DFT results

Q: What does DFT (PBE) give for PbSn in Pm-3m?
A: The crystal density is 8.995 g/cm^3, the average nearest-neighbor distance is 3.393 Å, the lattice parameter a is 3.918 Å and the minimum Pb–neighbor distance d_min is 3.393 Å.

Task: estimate the DFT (PBE) result for TaIrO4 in Cmmm.
Answer: crystal density 10.49 g/cm^3, average nearest-neighbor distance 2.015 Å, lattice parameter a 6.582 Å, b-axis length 6.661 Å, c 3.155 Å and avg. NN distance at the Ir site (6 neighbors) 2.044 Å

Q: What does DFT (PBEsol) give for SrGeSb in R3?
A: The crystal density is 5.183 g/cm^3, the average nearest-neighbor distance is 2.838 Å, the lattice parameter a is 10.42 Å, the c is 11.54 Å and the avg. NN distance at the Ge site (3 neighbors) is 2.635 Å.

Task: estimate the DFT (PBE) result for BaSrZrPbO6 in Pmmm.
Answer: crystal density 6.695 g/cm^3, average nearest-neighbor distance 2.277 Å, lattice parameter a 4.264 Å, b-axis length 5.987 Å, c 6.018 Å and avg. NN distance at the Pb site (6 neighbors) 2.155 Å

Task: estimate the DFT (PBE) result for Mn3Zn2Ga in P4/mmm.
Answer: crystal density 7.495 g/cm^3, average nearest-neighbor distance 2.639 Å, lattice parameter a 2.738 Å, c 10.79 Å and avg. NN distance at the Ga site (12 neighbors) 2.666 Å

Q: What does DFT (PBEsol) give for Nb2S5 in Pmm2?
A: The crystal density is 3.718 g/cm^3, the average nearest-neighbor distance is 2.331 Å, the lattice parameter a is 4.653 Å, the b-axis length is 8.852 Å, the c is 7.506 Å and the average S-site bond length (first coordination sphere) is 2.386 Å.

Q: What does DFT-LDA give for Ta2NbC3 in Ima2?
A: The crystal density is 11.62 g/cm^3, the average nearest-neighbor distance is 2.139 Å, the lattice parameter a is 5.954 Å, the b-axis length is 9.055 Å, the c is 5.206 Å and the avg. NN distance at the C site (5 neighbors) is 2.163 Å.

Task: estimate the DFT (PBE) result for SiC7 in P-43m (+0.8% biaxial strain in the (001) plane).
Answer: crystal density 3.321 g/cm^3, average nearest-neighbor distance 1.640 Å, shortest bond length from C to its first coordination sphere 1.620 Å, longest C–neighbour distance in the first coordination sphere 1.770 Å and strain along the (001) plane normal -0.322 %